formula, system, functional, remark, "O K-edge XANES peak height (absolute cross section, peak 1 of 3) [Mb]", X-ray absorption cross-section σ at the 2nd of 3 O K-edge peaks [Mb], O K-edge XANES intensity at the top of peak 3 of 3 (as a cross section) [Mb]
am-InGaZnO4, "O atom (neighbours Zn at 1.91 Å (which has 4 O), Zn at 2.06 Å (5 O), In at 2.15 Å (5 O), In at 2.35 Å (6 O); 1.79 Å from the defect) at an O vacancy (charge +2; the missing O was bonded to 1 In, 1 Ga and 1 Zn; nearest metals In at 2.1 Å, Ga at 2.3 Å, Zn at 2.4 Å, In at 3.0 Å and In at 3.4 Å), 1 eV smearing, energy calibration from the experimental ZnO peak position", LAK with a full core hole on r²SCAN geometries, not checked against measurements; a learned potential made the glass, 0.95, 0.78, 0.47